DFT results

HSE06 run on PdNiIn3 intermetallic [P-3m1], (10-10)-oriented surface, 3.8 Å thick layer finished: computed band-gap energy = 0.0 eV
HSE06 run on Ca2PtAl3 [R-3m], neutral C interstitial, 24-atom cell finished: average DOS within approximately ±0.4 eV of the Fermi level = 0.347 states/eV per atom
HSE06 run on TlRuTeO6 [P312] finished: average DOS within approximately ±0.2 eV of the Fermi level = 0.052 states/eV per atom, spin polarisation near the Fermi level = -46.56 %, maximum site-projected spin moment = 1.163 μB
HSE06 run on InAl3AsSb3 [Pm], neutral Sb vacancy (next to 2 Al and 2 In), 32-atom cell finished: computed widest DOS gap near the Fermi level E_F = 0.546 eV, computed HOMO-LUMO gap = 0.000 eV, cell spin magnetic moment = 1 μB, maximum site-projected spin moment = 0.057 μB
PBEsol run on calcium zinc germanide (Ca5Zn4Ge) [P4/mmm] finished: ΔE_f = -0.3 eV atom⁻¹
r2SCAN+SOC run on tungsten molybdenum germanide (WMo9Ge6) [C2], N_i[0], relative to the pure elements, supercell of 32 atoms (remark: doubtful: it includes the strain energy of another functional's geometry) finished: energy of formation = 1.5 eV
HSE12s run on Li4SeO5 [C2/c], (0 0 1)-oriented surface, 11.6 Å thick layer finished: computed band-gap energy = 5.3 eV
r2SCAN+D3(BJ) run on Ga6Te2Se3S [Cm], isolated sheet, layer number N = 1 (remark: doubtful) finished: VBM depth below vacuum = 5.7 eV
PBEsol run on strontium indium aluminum germanide (SrInAlGe2) [P3m1] finished: softest optical mode frequency at q = 0 (negative if unstable) = 61.21 cm^-1
r2SCAN run on CrRh2Se4 [P-1], neutral Se vacancy (4-fold site), 28-atom cell, from the pure elements finished: energy of formation = 2.3 eV
PBEsol run on scandium manganese molybdenum oxide (Sc2MnMoO6) [R3] (remark: doubtful) finished: magnetic moment per atom = 0.3 μB/atom
optB88-vdW run on Ba2In5Al3 [C222], Ga substituting for Al (5-fold site), 1 in 9 finished: average DOS within approximately ±0.4 eV of the Fermi level = 0.299 states/eV per atom
MGGAC run on Zn4SiGe3As8 [C2] finished: average DOS within approximately ±0.4 eV of the Fermi level = 0.047 states/eV per atom
r2SCAN+D3(BJ) run on SnTaS2Se2 [P-3m1], V_Se[0], periodic cell with 24 atoms finished: mean radial displacement of the defect's first coordination shell (positive outward) = 0.398 Å, maximum change in position of a host atom = 0.448 Å
HSE06 run on Zr2Ga intermetallic [P63/mmc], (10-10)-oriented surface, 12.5 Å thick layer finished: E_vac − E_F = 3.7 eV
MACE-MPA-0 (machine-learned potential) run on Nb7Ru6B8 [P6/m], Al substituting for B (6-fold site), 1 in 16 finished: energy of substitution = 1.1 eV
MACE-MPA-0 (machine-learned potential) run on AgMnBr3 [C2/m] finished: softest optical mode frequency at q = 0 (negative if unstable) = 37.60 cm^-1
r2SCAN+SOC run on MgPd9Zn2 intermetallic [P4/mmm], Hg_Zn, 1 of 8 replaced (remark: doubtful: it includes the strain energy of another functional's geometry) finished: energy of substitution = 0.7 eV
r2SCAN run on Co2Ru4Ni6Cu3 intermetallic [C2/m] finished: magnetic moment per atom = 0.5 μB/atom
r2SCAN+D3(BJ) run on zirconium titanium tin sulfide (ZrTiSn2S8) [P2/m], Cl_S (next to 2 Sn and 1 Ti), 1 of 16 replaced finished: energy of substitution = -1.0 eV
HSE06 run on PdNi4, (110) film, about 9 Å thick ({100} on the underlying cubic axes), with Au for the outermost Pd (remark: doubtful: the run may have ended in a false, metastable or unconverged electronic or spin state) finished: magnetic moment per atom = 0.7 μB/atom
PBEsol+D3 run on strontium gold tin sulfide (SrAu2SnS4) [I222], (0 1 0)-oriented surface, 11.4 Å thick layer finished: EA = 3.9 eV
PBEsol+U run on LiMgFeO3 [C2], neutral Fe vacancy, 36-atom cell finished: cell spin magnetic moment = 2 μB, maximum site-projected spin moment = 4.294 μB
EAM (force field) run on Zr4PtCu intermetallic [P4/mmm] finished: bulk modulus B = 118 GPa
PBEsol run on FeAsSe [P21/c], (1 1 0)-oriented surface, 11.8 Å thick layer (remark: doubtful) finished: specific surface energy = 1.7 J/m^2
PET-OMat-S (machine-learned potential) run on Pb2YSbO6 [C2/m], Y_Sb[0], relative to the pure elements, supercell of 40 atoms finished: energy of formation = -1.6 eV
PBEsol run on TaNb2Mo3 intermetallic [P4/mmm], (1 0 1)-oriented surface, 9.1 Å thick layer finished: E_vac − E_F = 3.8 eV
DD-RSH-CAM run on Rb2Cd2SSe2 [C2/m] finished: computed widest DOS gap near the Fermi level E_F = 3.005 eV, computed HOMO-LUMO gap = 3.005 eV
r2SCAN+D3(BJ) run on MoWS2Te2 [P21/m], Sc_Mo, 1 of 4 replaced finished: energy of substitution = -1.6 eV
PBEsol run on magnesium cobalt germanide (MgCoGe) [P4/nmm] finished: average DOS within approximately ±0.4 eV of the Fermi level = 0.602 states/eV per atom
BEEF-vdW run on MgHfNiZn intermetallic [F-43m], In_Mg, 1 of 8 replaced finished: energy of substitution = -0.1 eV
HSE06 run on Sc2S2Te [Immm], (0 1 0)-oriented surface, 5.1 Å thick layer finished: EA = 3.5 eV